1. regular O atom near the interface of Al2O3 on cation-terminated In0.5Ga0.5As(001), 0.6 Å into the amorphous Al2O3 from interface 1, the upper cation-terminated (001) face of In0.5Ga0.5As against Al2O3, total charge +1, reaction: H in a bond of the channel → H on the interface's O: HISS + transition-state theory with a kT/h prefactor (remark: one path at one site in one model; the bonds that change differ from those named; not checked against measurements) zero-point-corrected log10 of the reverse reaction rate in s⁻¹ at 125 °C 1.0, zero-point-corrected log10 of the reverse reaction rate in s⁻¹ at 400 °C 6.1
2. O_3≡Si• defect near the interface of SiO2 on the polar faces of 4H-SiC, 4.6 Å into the amorphous SiO2 from interface 1, the Si face, (0001), of 4H-SiC against SiO2, total charge 0, reaction: Si-H + H2S → Si-SH + H2: RPBE + transition-state theory with a kT/h prefactor (remark: one path at one site in one model; an end point may not be fully relaxed; the path dips below its end; the products have a lower arrangement; not checked against measurements) zero-point-corrected log10 of the reverse reaction rate in s⁻¹ at 125 °C -13.4, zero-point-corrected log10 of the reverse reaction rate in s⁻¹ at 400 °C -2.4
3. a Si dangling bond (backed by two Si and one O) near the interface of SiO2 on Si(001), 1.2 Å into the Si from interface 1, total charge 0, reaction: Si-H → bare Si + H on a nearby anion: HSE06 + transition-state theory with a kT/h prefactor (remark: one path at one site in one model; the products have a lower arrangement; this method missed its lab check) zero-point-corrected log10 of the reverse reaction rate in s⁻¹ at 125 °C 10.0, zero-point-corrected log10 of the reverse reaction rate in s⁻¹ at 400 °C 11.4